compound; space group; case; method; remark; result
CNH2* dissociation into NH2* and C* on Ru(10-11); -; -; harmonic transition-state theory on optB88-vdW//rev-vdW-DF2; the same calculation in rev-vdW-DF2 missed its lab check on barriers; "log10(k_f/s⁻¹) at 200 °C 2.1; log10(k_f/s⁻¹) at 300 °C 4.1; log10(k_f/s⁻¹) at 400 °C 5.6; log10 of the reverse rate coefficient in s⁻¹ per surface site at 300 °C, for unit coverages of the reacting species -2.4"
low-density a-InGaZnO4 (ρ = 5.24 g/cm³); -; "O atom (bonded to 3 In and 1 Zn; 2.54 Å from the defect) at an O vacancy holding two H (charge 0; as two H on metals; the missing O was bonded to 2 In and 2 Zn; nearest metals In at 1.9 Å, In at 2.2 Å, Zn at 2.3 Å, Zn at 2.3 Å and Ga at 3.4 Å)"; LAK on r²SCAN geometries; "such values missed their lab check; a learned potential made the glass"; NQCC C_Q for ¹⁷O 1.61 MHz
β-Si3N4(0001) bearing 6.0 NH2 groups and 6.0 NH groups per nm²; -; reaction N-H* + HfCp(NMe2)3 → N-Hf(C5H5)(NMe2)2* + HNMe2 (first ligand exchange), lateral cell area of 1.50 nm²; transition-state theory on r²SCAN+rVV10; this method missed its lab check on barriers; "common logarithm of the rate constant in s⁻¹ for the adsorbed reactant to cross the barrier at 100 °C -2.0; common logarithm of the rate constant in s⁻¹ for the adsorbed reactant to cross the barrier at 200 °C 1.1; common logarithm of the rate constant in s⁻¹ for the adsorbed reactant to cross the barrier at 300 °C 3.1; common logarithm of the rate constant in s⁻¹ for the adsorbed reactant to cross the barrier at 400 °C 4.5"
two-dimensional SnTe monolayer with the SnS-type lattice; -; uniaxial strain ε = -2% (zigzag), other in-plane axis fixed, optimized from a polar initial guess; r²SCAN+rVV10; not checked against measurements; "unit-cell length along the armchair direction 4.605 Å; zigzag lattice constant 4.411 Å; out-of-plane distance Δz between the two surface atomic planes 3.08 Å; metal off-centring along the armchair axis 0.194 Å; in-plane electric polarisation (P_2D) 217 pC/m; effective charge per metal atom averaged over the polar displacement 7.1 e"
amorphous Al2O3 with 7.2 OH per nm², carrying the product of O-H* + WF6 → O-WF5* + HF; -; H2 adsorbed, A = 1.11 nm², P = 10 Pa; transition-state theory on r²SCAN+rVV10; "not checked against measurements; one patch of a glass that a learned potential made; the precursor's own reaction is doubtful; the slab has a lower form"; base-10 logarithm of the equilibrium fractional coverage of the intact adsorbate at 250 °C, without reactions -8.0
rutile TiO2 supercell (8 formula units) with 2 Ge substituting for Ti; -; one SQS supercell, lattice and ions fully relaxed; r²SCAN+rVV10; not checked against measurements; excess energy over the rutile end members, 0.75 TiO2 + 0.25 GeO2 62.3 meV per formula unit
cyclo[CCCH2CH2CCHCH2CH]* → cyclo[CCCH2CH2CCCH2CH]* + H* on Rh(211); -; -; harmonic transition-state theory on RPBE//rev-vdW-DF2; -; "log10(k_f/s⁻¹) at 200 °C 8.2; log10(k_f/s⁻¹) at 300 °C 9.0; log10(k_f/s⁻¹) at 400 °C 9.6; log10 of the reverse rate coefficient in s⁻¹ per surface site at 300 °C, for unit coverages of the reacting species 4.4"
an O vacancy near the interface of HfO2 on Si(001); -; 5.2 Å into the amorphous HfO2 from interface 2, the lower (001) face of Si against HfO2, at a site bonded to 3 Hf; r2SCAN; "one site in one model; the defect moves or rebonds away from this site; a nearby site is lower; a lower structure may be missing; the same calculation in HSE06 missed its lab check"; effective correlation energy U_eff at charge state +1 -0.52 eV
2H-aluminium nitride; -; defect pair of the H interstitial and an Al-site vacancy, charge 0, Cs symmetry, local vibrational mode: the highest of 3, mainly a stretch of N-H; PBEsol at r²SCAN's lattice; the ground state's spin is unsure; harmonic frequency 3222 cm⁻¹
dissociation of adsorbed CH3CH(CH)NCHCH into adsorbed CH3C(CH)NCHCH and H on Ni/Si-terminated NiSi(010) (b < a < c setting); -; -; harmonic transition-state theory on optB88-vdW//rev-vdW-DF2; the same calculation in rev-vdW-DF2 missed its lab check on barriers; "log10(k_f/s⁻¹) at 200 °C 4.8; log10(k_f/s⁻¹) at 300 °C 6.2; log10(k_f/s⁻¹) at 400 °C 7.3; log10 of the reverse rate coefficient in s⁻¹ per surface site at 300 °C, for unit coverages of the reacting species 2.5"
La-doped wurtzite Al0.75Sc0.25N with La on 8.33% of cation sites; -; (0001)-oriented film at -2% biaxial strain, single Al32Sc12La4N48 special quasirandom structure, monodomain; PBEsol; the same calculation in r2SCAN+rVV10 missed its lab check; piezoelectric strain coefficient d33,f of a clamped thin film, normal to the film plane 8.49 pm/V
the gas-phase dissociative electron attachment e⁻ + ZrCl3(OEt) → ZrCl3 + OEt⁻; -; -; B2GP-PLYP-D3(BJ)//ωB97X-D3(BJ); not checked against measurements; thermochemical threshold E_th(0 K) 3.53 eV
LiSr2Ge3; Fddd; r2SCAN structure, axes a < b < c; LAK + Boltzmann transport with a constant mean free path; "the same calculation in r2SCAN missed its lab check; its Fermi surface is small, so slight doping could change this greatly; so anisotropic that a polycrystal's value can lie far from the mean"; "Hall carrier density at 295 K from the absolute value of the average Hall coefficient 0.334 ×10²² cm⁻³; μ_H(295 K) per nm of mean free path 1.07 cm2/V·s"
cobalt monoaluminide; Pm-3m; migration of the S interstitial; RPBE on rescaled r²SCAN geometries; "not checked against measurements; run without spin, though r2SCAN would give the crystal moments; the small cell strains the interstitial, raising its energy; the small cell strains the saddle, raising its energy"; "activation barrier for 3D migration neglecting zero-point vibrational energy 0.54 eV; 3D diffusion barrier with r2SCAN zero-point correction 0.52 eV"
amorphous indium gallium zinc oxide with an atomic ratio of In:Ga:Zn = 2:1:3; -; nearest metal to an H on metal at interstitial H (charge -1); r2SCAN; "such values missed their lab check; a learned potential made the glass; some sites aren't minima in HSE06; most sites probably have a lower form"; "mean absolute ⁶⁷Zn quadrupolar coupling constant C_Q over 4 sites where that atom is Zn 24.7 MHz; lower end of the range of ⁶⁷Zn C_Q magnitudes across 4 sites occupied by zinc 16.0 MHz; max abs(C_Q) of ⁶⁷Zn over 4 sites where the atom is Zn 37.9 MHz; 1σ scatter of absolute ⁶⁷Zn C_Q values over 4 sites occupied by Zn 9.6 MHz"
amorphous TiO2 with 4.1 OH/nm²; -; "reaction O-H* + Ru(tmm)(CO)3 → O-Ru(CO)3(tmm·H)* (Ru(tmm)(CO)3 = tricarbonyl(trimethylenemethane)ruthenium) at a full inhibitor layer of trimethoxy(propyl)silane (bound by Si(nPr)(OMe)3 + H* → SiC5H13O2* + CH4O; 2.0 per nm²), less one molecule per cell,, A = 1.46 nm², P = 10 Pa"; transition-state theory on r²SCAN+rVV10; "not checked against measurements; one patch of a glass that a learned potential made; with estimated vibrations"; "Arrhenius activation energy E_a with the adsorbed state as initial state, T = 250 °C 1.19 eV; log10 of the attempt frequency for reaction from the adsorbed state in s⁻¹ at 250 °C 12.5; base-10 logarithm of the unimolecular rate constant from the adsorbed state in s⁻¹ at 250 °C 1.0; common logarithm of the rate coefficient for the reverse process (per second) at 250 °C 2.2; log10(forward TOF / s⁻¹) at 250 °C, without the back reaction -5.6"